Calculated properties

According to r2SCAN+rVV10, TaOCl<sub>2</sub> (C2/m, No. 12) has a crystal density of 5.59 g/cm^3 and a cohesive energy per atom of 5.61 eV/atom.

At the r2SCAN level, MgCs<sub>3</sub>Cl<sub>5</sub> (I4/mcm, No. 140) shows a crystal density of 3.13 g/cm^3, a decomposition energy ΔE<sub>d</sub> (compound minus competing phases) of 3 meV per atom and a cohesive energy per atom of 3.40 eV/atom.

According to r2SCAN, RuErSi (Pnma, No. 62) has a crystal density of 9.43 g/cm^3, a decomposition energy ΔE<sub>d</sub> (compound minus competing phases) of -25 meV per atom and a DOS at the Fermi level of 0.76 per eV per atom.

At the r2SCAN level, Rh<sub>7</sub>Mg<sub>2</sub>Sc<sub>2</sub>P<sub>6</sub> (Pn-3m, No. 224) shows a crystal density of 7.05 g/cm^3, a decomposition energy ΔE<sub>d</sub> (compound minus competing phases) of 23 meV per atom, a cohesive energy per atom of 5.13 eV/atom and a DOS at the Fermi level of 0.31 per eV per atom.

According to r2SCAN+rVV10, Hg<sub>3</sub>SiO<sub>5</sub> (P-1, No. 2) has a crystal density of 8.42 g/cm^3 and a cohesive energy per atom of 3.58 eV/atom.

At the PBEsol level, ThTe<sub>2</sub> (P-3m1, No. 164) shows a crystal density of 6.96 g/cm^3.

At the r2SCAN level, AlRu<sub>2</sub>Ac<sub>2</sub> (Cmce, No. 64) shows a crystal density of 9.57 g/cm^3, a cohesive energy per atom of 4.97 eV/atom and a DOS at the Fermi level of 0.545 per eV per atom.

As measured, K2ZnO2 (Ibam) has a density of 3.45 g/cm³ (single crystal, X-ray density). According to r2SCAN, orthorhombic potassium zinc oxide K$_2$ZnO$_2$ (Ibam) has a crystal density of 3.49 g/cm^3, a decomposition energy ΔE<sub>d</sub> (compound minus competing phases) of -18 meV per atom and a cohesive energy per atom of 3.24 eV/atom.

At the r2SCAN level, Pd<sub>3</sub>LaB (Pm-3m, No. 221) shows a crystal density of 9.20 g/cm^3, a decomposition energy ΔE<sub>d</sub> (compound minus competing phases) of 174 meV per atom, a cohesive energy per atom of 5.04 eV/atom and a DOS at the Fermi level of 0.79 per eV per atom.

At the r2SCAN+rVV10 level, Na3YCl6 (Fddd) shows a crystal density of 2.38 g/cm^3 and a cohesive energy per atom of 3.92 eV/atom.

Experiment gives TiAl2 (I41/amd) a density of 3.512 g/cm³ (X-ray density). According to r2SCAN, TiAl2 (I41/amd) has a crystal density of 3.59 g/cm^3, a decomposition energy ΔE<sub>d</sub> (compound minus competing phases) of -20 meV per atom, a cohesive energy per atom of 4.43 eV/atom and a DOS at the Fermi level of 0.33 per eV per atom.

At the PBE level, IrBa<sub>2</sub> (Fm-3m, No. 225) shows a crystal density of 7.36 g/cm^3, a decomposition energy ΔE<sub>d</sub> (compound minus competing phases) of -63 meV per atom, a cohesive energy per atom of 3.83 eV/atom and a DOS at the Fermi level of 0.84 per eV per atom.

At the r2SCAN level, YRhGe (Pnma) shows a crystal density of 7.83 g/cm^3, a cohesive energy per atom of 5.53 eV/atom and a DOS at the Fermi level of 0.397 per eV per atom.

According to r2SCAN, Ti<sub>2</sub>YSi (Cmcm, No. 63) has a crystal density of 4.45 g/cm^3, a decomposition energy ΔE<sub>d</sub> (compound minus competing phases) of 21 meV per atom, a cohesive energy per atom of 5.07 eV/atom and a DOS at the Fermi level of 0.62 per eV per atom.

Measurements on V2Ca3O8 (R3c) find a density of 3.177 g/cm³ (X-ray density). According to r2SCAN, V<sub>2</sub>Ca<sub>3</sub>O<sub>8</sub> (C2/m, No. 12) has a crystal density of 3.47 g/cm^3, a decomposition energy ΔE<sub>d</sub> (compound minus competing phases) of 1 meV per atom and a cohesive energy per atom of 6.01 eV/atom.

According to r2SCAN, Ga<sub>10</sub>Co<sub>2</sub>Ti<sub>2</sub>H (I4mm, No. 107) (NM calculation) has a crystal density of 7.14 g/cm^3, a cohesive energy per atom of 3.53 eV/atom and a DOS at the Fermi level of 0.325 per eV per atom.

At the r2SCAN+rVV10 level, TaCdLi<sub>3</sub>O<sub>5</sub> (P-1, No. 2) shows a crystal density of 6.32 g/cm^3, a decomposition energy ΔE<sub>d</sub> (compound minus competing phases) of 86 meV per atom and a cohesive energy per atom of 5.25 eV/atom.

At the r2SCAN level, GaLaGeO<sub>5</sub> (Pbam, No. 55) shows a crystal density of 6.27 g/cm^3, a decomposition energy ΔE<sub>d</sub> (compound minus competing phases) of 13 meV per atom and a cohesive energy per atom of 5.68 eV/atom.

At the LDA level, V<sub>6</sub>TlS<sub>8</sub> (P-3, No. 147) shows a crystal density of 5.77 g/cm^3 and a DOS at the Fermi level of 0.44 per eV per atom.

According to BEEF-vdW, Pd<sub>6</sub>LaCa (P4/mmm, No. 123) has a crystal density of 8.98 g/cm^3 and a DOS at the Fermi level of 0.43 per eV per atom.

At the r2SCAN level, Mg<sub>2</sub>AlO<sub>5</sub>B (P2/m, No. 10) shows a crystal density of 3.43 g/cm^3, a decomposition energy ΔE<sub>d</sub> (compound minus competing phases) of 9 meV per atom and a cohesive energy per atom of 6.06 eV/atom.

At the r2SCAN level, La<sub>3</sub>SbS<sub>3</sub> (Cc, No. 9) shows a crystal density of 5.69 g/cm^3 and a cohesive energy per atom of 5.49 eV/atom.

At the r2SCAN+rVV10 level, AuLuSi (P-6m2, No. 187) shows a crystal density of 11.81 g/cm^3, a decomposition energy ΔE<sub>d</sub> (compound minus competing phases) of -72 meV per atom, a cohesive energy per atom of 5.24 eV/atom and a DOS at the Fermi level of 0.13 per eV per atom.

At the r2SCAN level, W<sub>3</sub>Ta<sub>5</sub>ZrLa (P4/nmm, No. 129) shows a crystal density of 14.35 g/cm^3, a decomposition energy ΔE<sub>d</sub> (compound minus competing phases) of 63 meV per atom, a cohesive energy per atom of 7.34 eV/atom and a DOS at the Fermi level of 0.99 per eV per atom.